Q: What does r2SCAN give for Sr5Sn2 (Ibam, #72)?
A: The n(Sn 5s) per atom summed over filled states is 1.7, the DOS-weighted average of E − EF over occupied Sn 5s states is -6.90 eV, the n(Sn 5p) per atom summed over filled states is 4.4 and the DOS-weighted average of E − EF over occupied Sn 5p states is -1.51 eV.

Q: What does r²SCAN+rVV10 give for Tl3ScPu2S6 (C2/m, #12)?
A: The electron effective mass along the b axis is 28 m₀.